Calculated properties

Q: What does r2SCAN ΔSCF on r2SCAN+rVV10 geometries give for a surface Co atom (bonded to 9 Co, and to W of the adsorbate; 0.1 Å below the adsorbate-free surface's top heavy atom) beside the adsorbed product of the step WF6 → WF5* + F* on adsorbate-free Co (0001) facet (θ = 1.19 nm⁻²) (remark: its lab check passed, but had no case like this; its calibration, in a metal, may not carry over; the product may have lower forms; about the mean of a spin-split line)?
A: The BE(Co 2p3/2) relative to the Fermi edge with single-line experimental calibration is 778.63 eV.